Computed values

* low-cristobalite SiO₂(101) covered with OCH₃ at an areal density of 4.9 nm⁻², surface O atom (bonded to C and Si, and to Hf of the adsorbate; 0.8 Å below the adsorbate-free surface's top heavy atom) beside intact adsorbed HfCl4, coverage 0.61 × 10¹⁴ cm⁻²: PBEsol ΔSCF on r2SCAN+rVV10 geometries (remark: its lab check passed, but had no case like this) core-level O 1s binding energy (from the vacuum level of the adsorbate-free surface, calibrated to one measured line) 538.11 eV, core-level O 1s binding-energy shift (relative to the substrate's own line) 1.24 eV
* bare monoclinic ZrO2(-111), O atom (bonded to C, and to Zr of the surface; O-C 1.27 Å, O-surface Zr 2.20 Å) of intact adsorbed W(CO)6, coverage 0.75 per nm²: r2SCAN ΔSCF on r2SCAN+rVV10 geometries (remark: its lab check passed, but had no case like this) core-level O 1s binding energy (from the vacuum level of the adsorbate-free surface, calibrated to one measured line) 536.21 eV, core-level O 1s binding-energy shift (relative to the substrate's own line) 1.06 eV, initial-state part of the O 1s shift (relative to the substrate's own line) 0.35 eV, final-state (screening) part of the O 1s shift (relative to the substrate's own line) 0.71 eV
* hydroxylated m-HfO₂(1̄11) termination (per nm²: 2.3 terminal OH, 2.3 μ-OH, 2.3 H₂O), surface O atom (bonded to 3 Hf, and to O of the adsorbate; 1.7 Å below the adsorbate-free surface's top heavy atom) beside adsorbed atomic O, coverage 0.76 × 10¹⁴ cm⁻²: HSE06 ΔSCF on r2SCAN+rVV10 geometries (remark: its lab check passed, but had no case like this; less sure, as electrons probably drifted into a level that the hole pulls down) core-level O 1s binding energy (from the vacuum level of the adsorbate-free surface, calibrated to one measured line) 537.26 eV, core-level O 1s binding-energy shift (relative to the substrate's own line) 2.54 eV
* clean (0001) face of Al₂O₃ in the alpha phase, surface O atom (bonded to 2 Al, and to W of the adsorbate; 0.2 Å above the adsorbate-free surface's top heavy atom) beside reacted WOCl4 (split into Cl2OW (on Al and O) and 2 × Cl (on Al)), coverage 0.73 × 10¹⁴ cm⁻²: PBEsol ΔSCF on r2SCAN+rVV10 geometries (remark: its lab check passed, but had no case like this; other products may be lower) core-level O 1s binding energy (from the vacuum level of the adsorbate-free surface, calibrated to one measured line) 536.96 eV, core-level O 1s binding-energy shift (relative to the substrate's own line) 1.50 eV